Computed values

| Crystal | Space group | Theory | Result |
|---|---|---|---|
| BeHgSe2 | I-42d | r²SCAN | computed Eg^dir 1.36 eV |
| Ba2Cu2O3 | C2/m | r²SCANh | ε(0) 9.5 |